{"compound": "C2Hf3N", "space_group": "Immm", "method": "r2SCAN", "superconducting gap [meV]": 0.035, "London penetration depth [nm]": 39, "coherence length [nm]": 4200, "Sommerfeld coefficient with phonon enhancement [mJ/(K² mol of formula units)]": 3.4, "states of both spins at Fermi level [per eV per atom]": 0.18, "plasma energy [eV]": 5.8}
{"compound": "K2Pb(SO4)2", "space_group": "R-3m", "system": "electrons", "method": "r2SCAN + SOC", "Seebeck coefficient at 600 K (doping 1e+18 per cm³) [μV/K]": -779, "Seebeck coefficient at 600 K (doping 1e+19 per cm³) [μV/K]": -581, "Seebeck coefficient at 600 K (doping 1e+20 per cm³) [μV/K]": -382, "Seebeck coefficient at 600 K (doping 1e+21 per cm³) [μV/K]": -184}
{"compound": "S2SmTl", "space_group": "R-3m", "system": "mobile electrons", "method": "r2SCAN + SOC", "Seebeck coefficient at 900 K (doping 1e+18 per cm³) [μV/K]": -801, "Seebeck coefficient at 900 K (doping 1e+19 per cm³) [μV/K]": -602, "Seebeck coefficient at 900 K (doping 1e+20 per cm³) [μV/K]": -405, "Seebeck coefficient at 900 K (doping 1e+21 per cm³) [μV/K]": -214}
{"compound": "rock-salt titanium carbide", "method": "r2SCAN + SOC", "remark": "The undoped crystal's own electrons and holes change the coefficient by 10 μV/K or more up to 10²¹ per cm³ at 300 K, up to 10²¹ at 600 K and up to 10²¹ at 900 K, and the second set's often at heavier doping and lower temperature too. Those values, of which some even have their sign reversed, hang on the overlap, and on giving electrons and holes the same relaxation time. r2SCAN can close a real gap. HSE06 gives these bands no gap", "undoped Seebeck coefficient (300 K) [μV/K]": -5, "undoped Seebeck coefficient (600 K) [μV/K]": -10, "undoped Seebeck coefficient (900 K) [μV/K]": -12}